First-principles data

[HSE06 on r2SCAN geometries] low-density a-InGaZnO4 (ρ = 5.24 g/cm³), Ga atom (neighbours O at 1.82, 1.84, 1.87 and 1.89 Å; nearest metal Ga at 3.14 Å; 4.43 Å from the defect) at an O vacancy (charge +1; the missing O was bonded to 1 In, 1 Ga and 1 Zn; nearest metals Ga at 1.6 Å, Zn at 2.4 Å, In at 3.3 Å, Zn at 3.3 Å and Zn at 3.4 Å) (remark: a learned potential made the glass; this form is never the stable one in HSE06): s-orbital spin population in the atom's PAW sphere = 0.004 electrons, np↑ − np↓ within the atomic PAW sphere = 0.004 electrons, d contribution to the atomic spin moment inside the PAW sphere = 0.001 electrons